First-principles data

formula	space group	system	method	density of states within about 0.4 eV of the Fermi energy [states/eV per atom]	degree of spin polarisation around E$_F$ [%]	total spin magnetic moment of the cell [μ_B]	largest on-site spin moment [μ_B]
Ca1 Cu6 Mg6	No. 12	Fe dopant on a Cu site (site 2 of 2), substituted fraction x = 1/12	DFT (PBEsol)	0.476	-11.13	2.163	2.376